Computed values

Calculations on the reaction O-SiMe2(NMe2)* + O3 → O-SiMe(NMe2)(CH2-OOOH)* (oxidant's insertion; following O-H* + SiMe2(NMe2)2 → O-SiMe2(NMe2)* + HNMe2; the grafted Si is bonded to one O of the surface) on α-cristobalite SiO2(101) surface with a single-silanol density of 4.9 nm⁻² (lateral cell area of 1.63 nm²) with HSE06-D3(BJ)//r2SCAN+rVV10 (remark: not checked against measurements; an electron probably moves on adsorption; the surface has already gained unpaired spins) yield an adsorption energy before reaction, E(adsorbed) − E(separated) of -0.21 eV. With HSE06-D3(BJ)//r2SCAN+rVV10 with a CCSD(T) cluster correction, we obtain for the etch step (*Si)2(*SiF)Si• + CH3F(g) → (*Si)2(*SiF)SiF + CH3(g) (the dangling bond taking F from CH3F) on Si(100)-(2×1), with one F on each dimer atom (1.18 nm² cell) (remark: not checked against measurements) an E_ads of the reactant prior to reaction (more negative = stronger binding) of -0.38 eV, a ΔEr from isolated reactants to desorbed products of -0.88 eV, an energy of the adsorbed products relative to the separated reactants, before desorption of -1.02 eV and an energy change on desorption of the gaseous product of 0.14 eV. With r2SCAN+rVV10, we obtain for the etch step *Hf + *NH2 + HCl(g) → *Hf-Cl + NH3(g) (HCl turning NH2 into NH3) on aminated monoclinic HfO2 (001), bearing 3.8 bridging NH2 per nm² and 3.8 bridging OH per nm² (A = 1.06 nm² per surface cell) (remark: not checked against measurements; the surface is metastable, as it has a lower form) an E_ads of the reactant prior to reaction (more negative = stronger binding) of -0.34 eV, a ΔEr from isolated reactants to desorbed products of -0.20 eV, an E_rxn at the best site found, isolated reactants to isolated products of -0.58 eV and an energy of the adsorbed products relative to the separated reactants, before desorption of -1.45 eV. With rev-vdW-DF2//r2SCAN+rVV10, we obtain for the reaction N-H* + Hf(OtBu)4 → N-Hf(OtBu)3* + tBuOH (first ligand exchange) on β-Si3N4(0001) with 6.0 surface NH2 and 6.0 surface NH species per square nanometre (lateral cell area of 1.50 nm²) (remark: not checked against measurements) an adsorption energy before reaction, E(adsorbed) − E(separated) of -0.77 eV, a reaction energy after desorption of the gaseous product, relative to the separated reactants of 0.05 eV, an energy of the separated products relative to the separated reactants, at the best site found of 0.05 eV, an E(adsorbed products) − E(separated reactants), before desorption of -0.16 eV and a ΔE_des of the gaseous product of 0.21 eV. With RPBE//r2SCAN+rVV10, we obtain for the etch step (*Ge)(*GeH)(*Si)SiH + HF(g) → (*Ge)(*Si)SiHF + *GeH2 (HF breaking the Si-Ge dimer bond) on Si0.5Ge0.5(100) (2×1) reconstruction with one H on each atom of the dimers (initial bond lengths at one Si site: Si–H 1.49 Å, Si–Si 2.36 Å, Si–Ge 2.40 and 2.45 Å, cell area 1.22 nm²) (remark: not checked against measurements; one random arrangement of the alloy) an E_ads of the reactant prior to reaction (more negative = stronger binding) of 0.04 eV and a reaction energy relative to the separated reactants of -0.71 eV. With HSE06-D3(BJ)//r2SCAN+rVV10 with a CCSD(T) cluster correction, we obtain for the etch step (*Si)3CH + HF(g) → (*Si)2CH2 + *SiF (HF breaking the C-Si back bond) on 4H-SiC(000-1), with one H on each top C atom (0.98 nm² cell) (remark: not checked against measurements; on the hexagonally stacked one of this polytype's two terraces) an E_ads = E(surface + reactant) − E(surface) − E(reactant) of -0.15 eV. With rev-vdW-DF2//r2SCAN+rVV10, we obtain for the reaction Si2Cl6 → SiCl3* + SiCl3* (dissociative adsorption; SiCl3 = trichlorosilyl) on bare TiN(100) facet (lateral cell area of 1.16 nm²) (remark: not checked against measurements) an adsorption energy before reaction, E(adsorbed) − E(separated) of -2.83 eV, a reaction energy from separated reactants to product of -2.71 eV and a reaction energy relative to the separated reactants, product at the best site found of -3.10 eV. Calculations on the ligand transfer F* + AlH(CH3)2 → H* + AlF(CH3)2, which hands H to a top Zr atom (originally bonded to 6 F) on β-phase ZrF4(100) (A = 1.54 nm² per surface cell) with ωB97M-V//r2SCAN+rVV10 (remark: not checked against measurements) yield an E_ads of the reactant prior to reaction (more negative = stronger binding) of -1.75 eV, a ΔEr from isolated reactants to desorbed products of 0.47 eV, an energy of the adsorbed products relative to the separated reactants, before desorption of -1.57 eV and an energy change on desorption of the gaseous product of 2.04 eV. Calculations on the reaction PH3(g) → PH2* + H* (dissociative adsorption) at the two atoms of one dimer (bare As and bare As) on clean GaAs(001)-β2(2×4) (for a top dimer in a 2.55 nm² periodic cell) with r2SCAN+rVV10 (remark: not checked against measurements) yield an adsorption energy before reaction, E(adsorbed) − E(separated) of -0.81 eV and a reaction energy from separated reactants to product of 0.23 eV. With RPBE//r2SCAN+rVV10, we obtain for the etch step *ZnF + HF(g) → *ZnF-F + H (on 1 O) (HF splitting its H-F bond; once the site has reacted with 1 HF) on amorphous InGaZnO4 with no adsorbates or capping groups (at a site with one Zn that starts bonded to F at 1.96, O at 1.96, O at 1.98 and O at 2.04 Å, 1.16 nm² cell) (remark: not checked against measurements; one patch of a glass that a learned potential made; the reference surface relaxed to a lower form) an E_ads = E(surface + reactant) − E(surface) − E(reactant) of -0.46 eV and a product energy relative to the separated reactants of -0.38 eV. Calculations on the reaction Hf(NMe2)4 → Hf(NMe2)3* + NMe2* (dissociative adsorption) on bare Mo(110) surface (lateral cell area of 1.12 nm²) with RPBE//r2SCAN+rVV10 (remark: not checked against measurements) yield an adsorption energy before reaction, E(adsorbed) − E(separated) of -0.08 eV and a reaction energy from separated reactants to product of -0.17 eV. Calculations on the etch step *AlF + *NH + HF(g) → *AlF-F + *NH-H (HF splitting its H-F bond over AlF and NH) on F/H-terminated AlN(10-10) (one F per surface Al, one H per surface N) (0.93 nm² slab model) with RPBE//r2SCAN+rVV10 (remark: not checked against measurements) yield an E_ads = E(surface + reactant) − E(surface) − E(reactant) of -0.15 eV and a product energy relative to the separated reactants of 1.51 eV. With HSE06-D3(BJ)//r2SCAN+rVV10 with a CCSD(T) cluster correction, we obtain for the reaction SiH2Cl2(g) → SiH2Cl* + Cl* (dissociative adsorption; SiH2Cl goes to the P atom and Cl to the Si atom) at the two atoms of one dimer (bare Si and bare P) on otherwise H-passivated Si(001)-2×1 surface (lateral cell area of 2.36 nm²) (remark: not checked against measurements) an adsorption energy before reaction, E(adsorbed) − E(separated) of -0.44 eV. Calculations on the reaction AsH3(g) + CH3* → AsH2* + CH4(g) (exchange with a surface group; the molecule's H atom bonds to the surface group's C atom, and the rest of the molecule stays on the surface) at a surface Al atom on otherwise clean AlAs(110) (a neighbouring As bears H, 1.36 nm² cell) with r2SCAN+rVV10 (remark: not checked against measurements) yield an adsorption energy before reaction, E(adsorbed) − E(separated) of -0.93 eV, a reaction energy after desorption of the gaseous product, relative to the separated reactants of -0.44 eV, an E(adsorbed products) − E(separated reactants), before desorption of -0.71 eV and a ΔE_des of the gaseous product of 0.27 eV. Calculations on the reaction O-H* + InEt3 → O-InEt2* + C2H6 (first ligand exchange) on hydroxylated rutile SnO2(110) with 4.7 terminal OH and 4.7 bridging OH per nm² (lateral cell area of 1.29 nm²) with r2SCAN+rVV10 (remark: not checked against measurements; other bonds change too; sensitive to the slab's thickness) yield an adsorption energy before reaction, E(adsorbed) − E(separated) of -0.99 eV, a reaction energy after desorption of the gaseous product, relative to the separated reactants of -2.22 eV, an E(adsorbed products) − E(separated reactants), before desorption of -2.50 eV and a ΔE_des of the gaseous product of 0.28 eV. With HSE06-D3(BJ)//r2SCAN+rVV10, we obtain for the reaction O-H* + SiCl4 → O-SiCl3* + HCl (first ligand exchange) on OH-terminated α-Al2O3(0001) with a bridging-OH coverage of 15.3 per nm² (lateral cell area of 1.37 nm²) (remark: not checked against measurements) an adsorption energy before reaction, E(adsorbed) − E(separated) of -0.57 eV, a reaction energy after desorption of the gaseous product, relative to the separated reactants of -0.52 eV and an energy of the separated products relative to the separated reactants, at the best site found of -0.67 eV. Calculations on the reaction SiCl2(g) + H* → SiHCl2* (insertion in a surface bond) at a surface Si atom on H-covered Si0.75Ge0.25(001)-2×1, coherently strained to Si (−1.0% in-plane strain) (lateral cell area of 2.36 nm²) with RPBE//r2SCAN+rVV10 (remark: not checked against measurements; one random arrangement of the alloy) yield an adsorption energy before reaction, E(adsorbed) − E(separated) of 0.29 eV and a reaction energy from separated reactants to product of -1.18 eV.